Computed values

Task: estimate the HSEsol result for BaMnP (space group P4/nmm, No. 129) (remark: doubtful: it relaxed to a cell whose proportions differ from the given one's by over 8%).
Answer: computed VBM–CBM gap 0.00 eV